DFT results

Q: What does r2SCAN ΔSCF give for an In atom (neighbours O at 2.02, 2.06, 2.07 and 2.11 Å; nearest metal Ga at 3.13 Å; 2.48 Å from the defect) at an O vacancy (charge +2; the missing O was bonded to 1 In and 2 Ga; nearest metals In at 2.5 Å, Ga at 2.6 Å, Ga at 2.8 Å, Zn at 3.3 Å and Zn at 3.3 Å) in reduced-density amorphous InGaZnO4 (ρ = 4.75 g cm⁻³) (remark: not checked against measurements; a learned potential made the glass; without the cell's charged background, about 0.2 eV higher per unit of positive charge)?
A: The core-level In 3d binding-energy shift (relative to its element's mean in the defect-free film) is 0.85 eV.